DFT results

At the r2SCAN+rVV10 on rescaled r2SCAN geometries level, fluorine diffusing interstitially in AlCTa$_{2}$ (space group P6$_{3}$/mmc) (remark: not checked against measurements) shows a migration energy E$_{m}$ within the (001) plane excluding ZPE of 1.56 eV and an E$_{m}$ in the (001) plane (incl. r2SCAN ZPE) of 1.55 eV.
At the r2SCAN+rVV10 level, the band of the antisymmetric Hf-Cl stretch of Cl bonded to Hf (one mode per cell) at the reacting site after the step Mg-O-H* + HfCl4 → Mg-O-HfCl3* + HCl (earlier: MgCp2 binds at O-H and loses Cp as CpH, then H2O replaces the grafted group's Cp with OH, releasing CpH) on Q³ α-cristobalite SiO$_{2}$(101) surface (4.9 SiOH nm⁻²) (cell area 1.6 nm²) (remark: the product may have lower forms; less sure, as it couples to atoms that were held) shows a fraction of the band's vibrational character from the assigned motion of 79 %.
At the LAK on r2SCAN+rVV10 geometries level, 2H-WSe$_{2}$ (space group P63/mmc) with V replacing 4.17% of the W atoms (6.7×10²⁰ cm⁻³) (bulk layered structure, periodically repeated neutral impurities, r2SCAN+rVV10 lattice of the pure host, spin-orbit coupling not included) (remark: not checked against measurements) shows a dopant-induced VB edge shift (host-core reference) of 0.091 eV, a spectral weight P$_{Km}$(k) of the valence band edge state of 96 %, an atom-projected weight of V at the valence band edge E$_{V}$ of 8.4 %, a dopant-induced CB edge shift (host-core reference) of 0.033 eV, a spectral weight retained by the conduction band edge of 99 % and a V contribution to the conduction band minimum of 3.1 %.
According to TASK on r2SCAN geometries, F-43m AlSb containing 2.7×10²⁰ cm⁻³ of C_Sb defects (1.56% of Sb sites) (periodically arranged neutral impurities, cell dimensions from r2SCAN+rVV10 for the undoped crystal, no spin-orbit interaction) (remark: not checked against measurements) has an E$_{V}$ − E$_{F}$ of 0.105 eV and an E$_{C}$ − E$_{F}$ of 2.152 eV.
At the PBE0-D3(BJ)/SMD//B3LYP-D4 level, Ti–O bond cleavage in Ti(OH)F$_{2}$-OTi(OH)$_{3}$ (a cluster model of TiO$_{2}$) by OH⁻ in aqueous solution (3 more waters included explicitly, 1 mol dm⁻³ etchant, proceeds by hydrolysis) (remark: this method missed its lab check; includes the metal's uptake of water; the metal may hold too few waters; forms with a further bridge, which can be much lower, were left out) shows a Gibbs free energy of the reactant complex relative to the separated reactants at 25 °C of -70.5 kJ/mol, a G(TS) − ΣG(isolated reactants) for Ti–O bond cleavage at 25 °C of -25.3 kJ/mol and a ΔG(separated reactants → product complex) at 25 °C of -28.3 kJ/mol.
At the r2SCAN level, Hf$_{0.5}$Zr$_{0.5}$O$_{2}$:Sc,P (9.38 and 9.38 cat%, respectively) in the monoclinic P21/c phase (zero pressure, one Hf$_{13}$Zr$_{13}$Sc$_{3}$P$_{3}$O$_{64}$ SQS) (remark: not checked against measurements) shows a total energy relative to the ferroelectric orthorhombic phase (Pca21) of -96.9 meV per formula unit.
According to r2SCAN, an interstitial Rh atom in organosilicate glass (SiCOH) with 25% CH$_{2}$ bridges (charge state +3, averaged over the lowest-energy site in each cell) (remark: this method missed its lab check; the glass is a bond-switching model) has a shortest Rh–X distance (X = any atom) of 2.04 Å.
At the r2SCAN+rVV10 level, the reaction Zn-O + H2 → Zn-H + H-O of one molecule with one Zn-O bond in amorphous InGaZnO4 (at one 1.97 Å bond picked for a low transition state, with the attacked Zn bonded to 4 O, and the leaving O to 2 Zn and 2 In at angles of 84°, 113° and 166° to the bond) (remark: not checked against measurements; a learned potential made the glass; the search is unsure in glasses with a metal) shows an E(pre-reaction complex) − E(empty glass) − E(free molecule) of 0.15 eV.
At the r2SCAN+rVV10 level, initially unpassivated silicon (111), 2×2 adatom model with rest atoms, after adsorbing 10.4 bromine atoms per nm² (1.53 nm² surface cell) (remark: a rebuilt layer, which a real surface needn't reach; from a provisional projection) shows a pre-modification mean ICOHP of the Si-Si back bonds that survive, at surface Si that becomes bonded to 1 added Br of -5.17 eV and a post-modification mean ICOHP of surviving Si-Si back bonds at surface Si bonded to 1 added Br of -5.53 eV.
At the rev-vdW-DF2 level, an adsorbed cobalt cluster of 6 atoms on clean monoclinic WO$_{3}$(001) (adsorbed without reacting with the surface) (remark: the same calculation in r2SCAN+rVV10 missed its lab check; may include a change of the surface itself; an atom lies within the surface; the flat form isn't level) shows an energy difference between heaped or upright and flat-lying structures (former minus latter) of -0.89 eV.
At the PBEsol level, Ti substituting for Rh at the Σ3 (111)[1-10] symmetric tilt grain boundary in RhAl with the CsCl structure (solute coverage of one atom per 0.61 nm²) (remark: not checked against measurements; the fracture surfaces are metastable) shows a change in Griffith work of interfacial separation per solute atom (Rice-Wang, negative if embrittling), solute kept at the site where cleavage finds it of -0.33 eV.
According to r2SCAN ΔSCF on r2SCAN+rVV10 geometries, a C atom (in C3H7O; bonded to 3 H and C; one of 2 alike) of the adsorbed product of the step Ti(OiPr)4 → Ti(OiPr)3* + OiPr* on clean TiN(100) surface (areal coverage of 0.86 per square nanometer) (remark: not checked against measurements; not fully relaxed in its magnetic state; the product may have lower forms) has an initial-state part of the C 1s shift (relative to C bonded to 3 H and C in gaseous Ti(OiPr)4, after adding the adsorbate-free surface's work function) of 0.37 eV.